Task: estimate the RPBE result for diffusion of the Si self-interstitial along the coincidence interface of tetragonal MoSi2(110) with N-terminated WC-type TaN(0001) (4:9 supercell match, relative rotation 0.1°, with the strain (2.8% and 2.5%) applied to TaN) (remark: the same calculation in r2SCAN missed its lab check; an idealized interface).
Answer: migration barrier in the easiest direction minus the bulk's, plus the segregation energy -4.69 eV

Q: What does DFT-PBEsol give for diffusion of the Si vacancy along the coincidence interface of tetragonal WSi2(110) with Ti-terminated TiN(111) (matched at 4:9 surface cells, rotated by 0.2°, TiN strained by 1.2% and 0.4%) (remark: the same calculation in r2SCAN missed its lab check; an idealized interface)?
A: The migration barrier in the easiest direction minus the bulk's, plus the segregation energy is 0.47 eV.